Computed values

## α-cristobalite SiO2(101) with 4.9 single silanols per nm², etch step (*NH)2(*O)SiF + H2O(g) → (*NH)2SiF(OH) + *OH (H2O breaking the Si-O back bond; NH in place of two of the site's O neighbours), 1.63 nm² cell
HSE06-D3(BJ)//r²SCAN+rVV10 with a ωB97M-V cluster correction results
remark: r2SCAN+rVV10 missed its lab check on barriers
intrinsic activation barrier (referenced to the adsorbed reactants): 2.05 eV
E_TS (relative to separated reactants): 1.39 eV
back-reaction barrier: 1.15 eV

## Si(100) (2×1) reconstructed surface with every dimer atom capped by one H, reaction Si-H* + Mo(NMe2)4 → Si-Mo(NMe2)3* + HNMe2 (Mo(NMe2)4 = tetrakis(dimethylamido)molybdenum), surface cell area 1.18 nm²
HSE06-D3(BJ)//r²SCAN+rVV10 results
remark: r2SCAN+rVV10 missed its lab check on barriers; a higher saddle may lie on the way; an electron probably moves on adsorption
ΔE‡ (from the adsorbed state): 0.67 eV

## otherwise H-covered Si(001)-(2×1) with SB steps (rebonded), reaction BH3(g) → BH2* + H* (dissociative adsorption) at two neighbouring rebonded atoms at a step's foot (bare Ge and bare Ge), 4.73 nm² supercell
rev-vdW-DF2//r²SCAN+rVV10 results
remark: r2SCAN+rVV10 missed its lab check on barriers; a higher saddle may lie on the way; the saddle covers only a later part of the step
activation barrier relative to the start of the reaction pathway: 0.06 eV
TS energy vs. separated reactants: -1.33 eV
reverse barrier height E_b,rev: 0.46 eV

## a-La₂Si₂O₇, reaction Si-O + H2O → Si-OH + H-O of one molecule with one Si-O bond, for cleavage of an individual 1.59 Å Si–O bond chosen for a low-lying transition state, target Si bearing 4 O, departing O shared by 1 Si and 2 La at 105° and 141° to that bond
PBE0-D3(BJ) on r²SCAN+rVV10 geometries results
remark: barely checked against measurements; a learned potential made the glass; other bonds change too; probably about 0.2 eV too low, to judge by coupled cluster on molecules; the search is unsure in glasses with a metal; includes the molecule's move from another atom, where it may react more easily; the attacked bond doesn't fully break; a higher saddle may lie on the way
ΔE‡ relative to the molecule's lowest minimum beside the bond: 0.71 eV

## a-Al₂SiO₅, reaction Si-O + NH3 → Si-NH2 + H-O of one molecule with one Si-O bond, at one 1.61 Å bond chosen for a low-energy saddle point, where the Si under attack has 4 O neighbours and the leaving O has 1 Si and 1 Al, its other bond lying at 122° to this one
PBE0-D3(BJ) on r²SCAN+rVV10 geometries results
remark: barely checked against measurements; a learned potential made the glass; other bonds change too; probably about 0.2 eV too low, to judge by coupled cluster on molecules; the search is unsure in glasses with a metal; includes the molecule's move from another atom, where it may react more easily; the attacked bond doesn't fully break
ΔE‡ relative to the molecule's lowest minimum beside the bond: 1.21 eV

## hydrogen-terminated 4H-SiC(0001) surface with one H bonded to each topmost Si, reaction Si-H* + HfCl4 → Si-Cl* + HfHCl3, surface cell area 0.98 nm²
r²SCAN+rVV10 results
remark: this method missed its lab check on barriers; on the hexagonally stacked one of this polytype's two terraces
ΔE‡ (from the adsorbed state): 1.60 eV
apparent activation energy relative to the separated reactants: 1.28 eV

## TiN(111), with a full layer of NH in the places of the next N, reaction N-TiCl3* + NH3 → N-TiCl2(NH2)* + HCl (co-reactant's ligand exchange; following N-H* + TiCl4 → N-TiCl3* + HCl; the grafted Ti is bonded to one N and two NH of the surface), 0.93 nm² supercell
RPBE//r²SCAN+rVV10 results
remark: r2SCAN+rVV10 missed its lab check on barriers; a lower path may exist
transition-state energy relative to the adsorbed state: 1.42 eV
TS energy vs. separated reactants: 1.16 eV
reverse barrier from the adsorbed products: 0.15 eV
energetic span of the reaction path, desorption included (largest rise from any state to a later one): 1.42 eV

## 2×1-reconstructed clean Ge(001), reaction P (adatom) + Ge (top layer) → P (top layer) + Ge (adatom) (an adatom's exchange into the top layer), 2.56 nm² supercell
RPBE//r²SCAN+rVV10 results
remark: not checked against measurements
forward reaction barrier, E_a,fwd: 0.55 eV
reverse barrier height E_b,rev: 0.82 eV

## clean tetragonal SrTiO₃(001) with SrO as the outermost layer, etch step CH2F2(g) → CH2F (on 1 O and 1 Sr) + F (on 2 Sr) (CH2F2 breaking its C-F bond), 1.21 nm² supercell
r²SCAN+rVV10 results
remark: not checked against measurements
ΔE‡ relative to the adsorbed state: 1.87 eV
E_TS relative to the separated reactants: 1.32 eV
transition-state energy relative to the final state, E_TS − E_FS: 3.69 eV

## hydroxylated m-HfO₂(1̄11) with 2.3 terminal and 2.3 bridging OH groups per nm², reaction O-Hf(NEtMe)3* + H2O → O-Hf(NEtMe)2(OH)* + HNEtMe (co-reactant's ligand exchange; following O-H* + Hf(NEtMe)4 → O-Hf(NEtMe)3* + HNEtMe; the grafted Hf is bonded to two O of the surface), 1.31 nm² supercell
HSE06-D3(BJ)//r²SCAN+rVV10 results
remark: r2SCAN+rVV10 missed its lab check on barriers; a higher saddle may lie on the way; the barrier may be largely the molecule's release from another site
transition-state energy relative to the adsorbed state: 1.25 eV
TS energy vs. separated reactants: 0.02 eV
reverse barrier from the adsorbed products: 0.70 eV

## β-Si₃N₄(0001) with 6.0 surface NH₂ and 6.0 surface NH species per square nanometre, reaction N-Hf(NMe2)3* + N2H4 → N-Hf(NMe2)2(NHNH2)* + HNMe2 (co-reactant's ligand exchange; following N-H* + Hf(NMe2)4 → N-Hf(NMe2)3* + HNMe2; the grafted Hf is bonded to one NH and one NH2 of the surface), 1.50 nm² supercell
RPBE//r²SCAN+rVV10 results
remark: r2SCAN+rVV10 missed its lab check on barriers; a higher saddle may lie on the way
transition-state energy relative to the adsorbed state: 1.42 eV
TS energy vs. separated reactants: 1.16 eV
reverse barrier from the adsorbed products: 1.07 eV

## a-Al₂O₃ with a surface OH coverage of 7.2 per nm², reaction O-H* + MoCp2H2 → O-MoH2(C5H5)* + CpH (MoCp2H2 = bis(cyclopentadienyl)dihydridomolybdenum), surface cell area 1.11 nm²
HSE06-D3(BJ)//r²SCAN+rVV10 results
remark: r2SCAN+rVV10 missed its lab check on barriers; one patch of a glass that a learned potential made; the slab has a lower form
ΔE‡ (from the adsorbed state): 1.88 eV
apparent activation energy relative to the separated reactants: 0.65 eV

## Cu (111), bare, reaction PhCOOH → C7H5O2* + H* (by C-H scission; PhCOOH = benzoic acid), surface cell area 0.88 nm²
optB88-vdW//r²SCAN+rVV10 results
remark: r2SCAN+rVV10 missed its lab check on barriers
ΔE‡ (from the adsorbed state): 1.80 eV
apparent activation energy relative to the separated reactants: 0.98 eV

## clean Ge(001)-2×1, strained by −1.5% in its plane, reaction GeH4(g) → GeH3* + H* (dissociative adsorption) at the two atoms of one dimer (bare Ge and bare Ge), 2.48 nm² cell
r²SCAN+rVV10 results
remark: this method missed its lab check on barriers
transition-state energy relative to the adsorbed state: 0.65 eV
TS energy vs. separated reactants: 0.26 eV
reverse barrier height E_b,rev: 1.92 eV
E_a,overall (largest energy increase from any state to a later one): 0.65 eV

## 2×1-reconstructed clean Ge(001), reaction SiH3CH3(g) → SiH2CH3* + H* (dissociative adsorption; SiH2CH3 goes to the Ge atom and H to the B atom) at the two atoms of one dimer (bare Ge and bare B), 2.56 nm² supercell
r²SCAN+rVV10 results
remark: this method missed its lab check on barriers; a barrierless path may exist; a higher saddle may lie on the way; a lower path may exist; the saddle covers only a later part of the step; the saddle may be that of another motion
activation barrier relative to the start of the reaction pathway: 0.08 eV
TS energy vs. separated reactants: -0.58 eV
reverse barrier height E_b,rev: 1.18 eV

## Ru (0001), bare, reaction Hf(NO3)4 → HfN4O12* (with its ring open) at a full inhibitor layer of acetic acid (bound by AcOH → C2H3O2* + ½ H2; 7.6 per nm²), surface cell area 1.57 nm²
rev-vdW-DF2//r²SCAN+rVV10 results
remark: not checked against measurements; an inhibitor lifts off the surface, over an unknown barrier; includes a rearrangement of the surface; the adsorbed precursor is ionized, so this holds only at about one per cell; the inhibitors move aside, over an unknown barrier
ΔE‡ (from the adsorbed state): 0.65 eV

## clean Ge(001)-2×1, reaction GeH4(g) → GeH3* + H* (dissociative adsorption; GeH3 goes to the Ge atom and H to the Ga atom) at the two atoms of one dimer (bare Ge and bare Ga), 2.56 nm² cell
HSE06-D3(BJ)//r²SCAN+rVV10 results
remark: r2SCAN+rVV10 missed its lab check on barriers; a lower path may exist
transition-state energy relative to the adsorbed state: 0.88 eV
TS energy vs. separated reactants: 0.41 eV
reverse barrier height E_b,rev: 1.61 eV
E_a,overall (largest energy increase from any state to a later one): 0.88 eV

## W(110) bearing 3.5 terrace O per nm², etch step *WO + *O → WO2(g) (the W is an adatom, and takes O from the terrace), 1.13 nm² supercell
RPBE//r²SCAN+rVV10 results
remark: not checked against measurements
ΔE‡: 0.63 eV
barrier for the reverse step, starting from an intermediate: 0.21 eV
effective barrier including desorption, defined as the largest rise from any state to a later state: 4.64 eV

## OH-terminated amorphous InGaZnO₄ (6.9 OH/nm²), reaction O-Ta(NMe2)4* + H2O → O-Ta(NMe2)3(OH)* + HNMe2 (co-reactant's ligand exchange; following O-H* + Ta(NMe2)5 → O-Ta(NMe2)4* + HNMe2; the grafted Ta is bonded to two O of the surface), 1.16 nm² supercell
rev-vdW-DF2//r²SCAN+rVV10 results
remark: r2SCAN+rVV10 missed its lab check on barriers; a higher saddle may lie on the way; a lower path may exist; one patch of a glass that a learned potential made; the barrier may be largely the molecule's release from another site
transition-state energy relative to the adsorbed state: 1.31 eV
TS energy vs. separated reactants: 0.55 eV
reverse barrier from the adsorbed products: 1.41 eV

## Mo (110), bare, reaction MoCl5 → MoCl5* (between the inhibitors) at a full inhibitor layer of butanal (bound by butanal → C4H7O* + ½ H2; 5.9 per nm²), less one molecule per cell,, surface cell area 1.54 nm²
optB88-vdW//r²SCAN+rVV10 results
remark: not checked against measurements; the adsorbed precursor is ionized, so this holds only at about one per cell; the inhibitors move aside, over an unknown barrier; the top may be a constrained point on the way into the layer
ΔE‡ (from the adsorbed state): 0.30 eV

## clean GaN(000-1)-2×2 with Ga adatoms, reaction CH4(g) → CH3* + H* (dissociative adsorption; CH3 goes to the Ga adatom and H to the N rest atom) at an adatom and the nearest rest atom (bare Ga and bare N), 1.05 nm² cell
rev-vdW-DF2//r²SCAN+rVV10 results
remark: r2SCAN+rVV10 missed its lab check on barriers
transition-state energy relative to the adsorbed state: 0.96 eV
TS energy vs. separated reactants: 0.83 eV
reverse barrier height E_b,rev: 3.15 eV
E_a,overall (largest energy increase from any state to a later one): 0.96 eV

## amorphous WO3 with 4.1 OH per nm² (a model of tungsten's native oxide), carrying the product of O-H* + MoO2Cl2 → O-MoO2Cl* + HCl, reaction MoO2Cl* + H2 → (MoO2Cl·H2)* (with its H-H bond parted), surface cell area 1.46 nm²
optB88-vdW//r²SCAN+rVV10 results
remark: not checked against measurements; a spin crossing wasn't calculated; one patch of a glass that a learned potential made; the path was followed in a higher electronic state; the precursor's own reaction is doubtful
ΔE‡ (from the adsorbed state): 1.77 eV
apparent activation energy relative to the separated reactants: 1.73 eV